First-principles data

We ran r2SCAN+rVV10 on a free-standing (100) film of 6 cation layers cut from monoclinic (P21/c) HfO2 (with 2 × (O replaced by 2 F) on each face per 27 Å² cell) (remark: not checked against measurements) and found that its mean bond length of F bound to 2 cations (at the surface) is 2.13 Å, its mean Bader charge of F bound to 2 cations (at the surface) is -0.74 e, its mean bond length of O bound to 4 cations (at the surface) is 2.19 Å and its mean Bader charge of O bound to 4 cations (at the surface) is -1.34 e.

When a gain peak (mostly the Si-H stretch of SiH bonded to three Si) in the infrared difference spectrum (after less before, reacting groups only, field normal to the surface, 20 cm-1 line width) of the step H* + H* → H2(g) (with one atom from each of two neighbouring top atoms that aren't dimerised (SiH-H and SiH-H); each site atom also has an outer H) on Si(001)-(2×1):H surface (cell area 2.4 nm²) is calculated with r2SCAN+rVV10 (remark: not checked against measurements; this method's intensities are noisy on Si and Ge, and weak ones by twofold or more; the product may have lower forms), the infrared intensity gained (per cell, as that of one line of the same height) is 27 km/mol.

When the gas-phase reaction HfCl3(OSiH3) → HfCl2(OSiH3) + Cl is calculated with a collision-limit estimate on ωB97M(2)//PBE0-D3(BJ) (remark: not checked against measurements), the log10 of an upper bound on the high-pressure rate constant in s⁻¹ (200 °C) is -38.0, the log10 of an upper bound on the high-pressure rate constant in s⁻¹ (300 °C) is -28.2 and the log10 of an upper bound on the high-pressure rate constant in s⁻¹ (400 °C) is -21.4.

We ran BEEF-vdW on rescaled rev-vdW-DF2 geometries on one aluminum atom incorporated on the titanium sublattice of C54-type TiSi₂ at 1.8 Å below the silicon-terminated (111) face (a < b < c setting) (remark: the same calculation in rev-vdW-DF2 missed its lab check on pure metals; the clean surface is partly reconstructed) and found that its substitution energy (Al taken from solid Al, Ti returned to solid Ti) is 2.52 eV and its segregation energy (from the like site 4.7 Å deep, negative if this site is favored) is -0.41 eV.

We ran HSE06 on near-interfacial V_O in an amorphous HfO₂/In₃GaZn₂O₈ bilayer, both layers amorphous (a-HfO₂ side, 3.4 Å from interface 2, site with 4 Hf nearest neighbors, Fermi level at the valence band maximum of a-In₃GaZn₂O₈, O₂ molecule reference) (remark: one site in one model; a lower structure may be missing; not checked against measurements) and found that its formation energy (charge +2) is -1.60 eV.

When the W(110) surface reaction step Al(CH₃)₃(s) + WCl₅(s) → Al(CH₃)₃Cl(s) + WCl₄(s), with (s) denoting an adsorbed surface species is calculated with r2SCAN+rVV10//rev-vdW-DF2 (remark: this method puts whole depositions too far uphill; a bond is so stretched that an adsorbate may be little more than its pieces), the reaction energy (each species adsorbed separately) is -0.95 eV.

We ran r2SCAN+rVV10 on an unsupported 8-cation-layer (101) slab cleaved from ferroelectric o-ZrO₂ (Pca21) (polar c axis, 37 Å² surface cell with 2 H₂O adsorbed per face and 1 H⁺ moved from the P+ face to the P− face) (remark: not checked against measurements) and found that its surface energy (mean of both faces, relative to the crystal and free H2O at 0 K) is 0.3 J/m², its energy relative to the bulk monoclinic (P21/c) phase and free H2O at 0 K is 132.2 meV per cation, its energy of the crystal that it was cut from relative to the bulk monoclinic (P21/c) phase is 34.8 meV per cation and its energy change from the bare film (per cell, taking up H2O, negative if favorable) is -8.361 eV.

We ran rev-vdW-DF2 on CH₂CHC/Mo₃Si(110) (Si-terminated) and found that its shortest bond from adsorbate C to surface Si is 1.85 Å, its shortest bond from adsorbate C to surface Mo is 2.16 Å, its longest C-C bond length within the adsorbate is 1.52 Å and its C-H bond length within the adsorbate is 1.10 Å.

When the AlN(101̄0) surface carrying 6.5 adsorbed chlorine atoms per nm², with no adsorbates beforehand (0.93 nm² surface cell) is calculated with r2SCAN+rVV10 (remark: a rebuilt layer, which a real surface needn't reach; from a provisional projection), the mean ICOHP of the intact back bonds to N before the modification (surface Al bonded to 1 Cl of the added atoms) is -5.94 eV and the mean ICOHP of the intact back bonds to N after the modification (surface Al bonded to 1 Cl of the added atoms) is -5.68 eV.

When an ordered monolayer of the thiol C7H8S (R-SH → RS* + ½ H2, R = benzyl) on clean copper (111) surface (packing density 5.21 molecules/nm², 2 per supercell) is calculated with r2SCAN+rVV10 on rev-vdW-DF2 geometries (remark: this kind of calculation missed its lab check; without the metal adatoms that real thiolates bind; such changes were mostly too negative), the change in work function on coating is -1.32 eV.

We ran optB88-vdW//rev-vdW-DF2 on N(CH₃)₂ loss from surface-bound Al(N(CH₃)₂), with both fragments remaining adsorbed, on Al/Sc-terminated Al₃Sc(111) (remark: this method puts whole depositions too far uphill) and found that its reaction energy (each species adsorbed separately) is -0.01 eV.

When an O atom (bonded to 3 In and 1 Zn; 3.73 Å from the defect) at interstitial H (charge +1; as a hydroxyl; nearest metals Zn at 2.7 Å, In at 2.7 Å, In at 2.9 Å, Zn at 3.0 Å and In at 3.2 Å) in amorphous In-Zn oxide (In:Zn = 2:1) is calculated with LAK on r2SCAN geometries (remark: such values missed their lab check; a learned potential made the glass; the sign means little, as η is near 1), the quadrupole coupling C_Q of ¹⁷O is -2.24 MHz.